clean (-111) face of HfO2 in the monoclinic phase, Cl atom (bonded to 2 Hf of the surface) of reacted SiMeCl3 (split into CH3Cl2Si (on Hf and O) and Cl (on Hf)), 0.76 nm⁻² coverage
functional: HSE06 ΔSCF on r2SCAN+rVV10 geometries
remark: not checked against measurements; other products may be lower
core-level Cl 2p3/2 binding-energy shift (relative to Cl bonded to Si in gaseous SiMeCl3): -2.70 eV

interface model 3 of SiO2 on Si(001), Si dangling bond (backed by three Si, a centre of the Pb family) near the interface, 0.9 Å into the Si from interface 1, total charge 0, reaction: Si-H + H2O → Si-OH + H2
functional: r2SCAN
remark: one path at one site in one model; the reactants have a lower arrangement; not checked against measurements
energy of the reaction's starting structure, taking the isolated uncharged passivated site plus H2O in vacuum as zero: 0.04 eV

water-induced Si–F scission in Si(OH)3-F under aqueous conditions, microsolvated by 4 additional waters, in pure water, associative channel
functional: r2SCAN-D4/SMD//B3LYP-D4
remark: this method missed its lab check
free energy of the pre-reaction complex with respect to the isolated reactants at 25 °C: 0.7 kJ mol⁻¹
ΔG of TS1 for Si-O bond formation at 25 °C with respect to the separate reactants: 35.6 kJ mol⁻¹
Gibbs free energy of the first intermediate (adduct) relative to the separated reactants at 25 °C: 24.7 kJ mol⁻¹
ΔG of the second intermediate vs. separated reactants (adduct, 25 °C): 35.6 kJ mol⁻¹
Gibbs free energy change from the isolated reactants to transition state 3 (silicon–fluorine bond scission) at 25 °C: 60.8 kJ mol⁻¹
relative free energy of the product complex (PC) at 25 °C, with the sum of the isolated reactants set to zero: 17.8 kJ mol⁻¹

F in-diffusion at the N-terminated ε-TaN(10-11) surface, 1.2 F/nm², most stable site at depth ≤ 2.15 Å → most stable site at 2.15–4.3 Å depth
functional: rev-vdW-DF2
remark: not checked against measurements; metastable, as a structure with a displaced host atom lies lower; the saddle leads to a state with a displaced host atom; not the effective barrier, as the route passes a lower minimum that would trap the atom
ETS − EIS without zero-point energy: 2.47 eV

RuSi (space group Pm-3m), dissolved Be, rich limits set by the pure elements or spontaneous vacancies, ignoring other compounds
functional: RPBE on r2SCAN geometries
remark: not checked against measurements
equilibrium Ea for interstitial diffusion from the ground-state site, Ru-rich: 5.30 eV
equilibrium Ea for interstitial diffusion from the ground-state site, Si-rich: 4.83 eV

diamond cubic silicon, copper interstitial defect, neutral charge state with 1 unpaired electron
functional: PBEsol
remark: sensitive to a small gap between the defect's levels
harmonic copper–silicon stretch constant for the 4 closest silicon atoms: 3.1 eV/Å²
bond-stretching force constant k between Cu and its 5th through 10th closest Si atoms: 0.7 eV/Å²

wurtzite aluminum nitride, complex formed by oxygen at the nitrogen position and zirconium at the aluminum position, charge 0, spin 1, about Cs symmetry, nucleus: Al with 4 N at 1.84 to 1.90 Å, 3.26 Å from the atom with the most spin, mean of 2 alike
functional: r2SCAN on HSE06 geometries
remark: the ground state is unsure; the isotropic part lacks core polarization
²⁷Al isotropic hyperfine coupling constant: 14.4 MHz
axial part b of the aluminum-27 hyperfine interaction (A∥ = A_iso + 2b): 0.89 MHz

α-quartz SiO2(0001) with 9.7 geminal silanols per nm² after 6.3 OH per nm² were exchanged for Cl, one impact of a neutral 50 eV Ar atom, incident along the normal, aimed at a point 0.1 Å from the highest Si atom, on a line that passes 1.97 Å from Cl 2.7 Å above the top and 1.32 Å from H 1.7 Å above the top, slab at 0 K, at the moment of the greatest force on the projectile
functional: r2SCAN+rVV10 on r2SCAN geometries
remark: not checked against measurements; one trajectory, not a mean
potential energy U, with U = 0 for the slab at rest and the projectile infinitely far away: 21.32 eV

boron arsenide (space group F-43m, no. 216), under [210] uniaxial tensile stress
functional: r2SCAN
frequency of the softest non-translational phonon mode in a small supercell under 20% tensile strain (negative values denote imaginary modes): 3.98 THz

clean InP(110) surface, etch step (*P)2(*PF)InF → the surface without it + InF(g) (InF leaving; once the site has reacted with 1 F2), 1.47 nm² surface cell
functional: HSE06-D3(BJ)//r2SCAN+rVV10
remark: not checked against measurements
reaction energy with the separated products as the final state: 2.98 eV

clean Al(111), ordered monolayer of the alkyne C10H18 (R-C≡CH → RCC* + ½ H2, R = octyl), Γ = 3.63 molecules nm⁻², 1/cell
functional: BEEF-vdW on rev-vdW-DF2 geometries
remark: not checked against measurements; a thicker slab binds a little more weakly
monolayer formation energy per molecule from the uncoated substrate and the vapor (negative values favorable): -0.91 eV

(0001) surface of β-Si3N4 bearing 6.0 NH2 and 6.0 NH per square nanometer, band of the rock of NH2 bonded to Mo (one mode per cell) at the reacting site after the step N-MoF5* + NH3 → N-MoF4(NH2)* + HF (earlier: MoF6 binds at N-H and loses F as HF; one surface proton had also moved), cell area 1.5 nm²
functional: PBEsol
remark: not checked against measurements; the product may have lower forms
IR intensity per cell with the field normal to the surface: 38 km/mol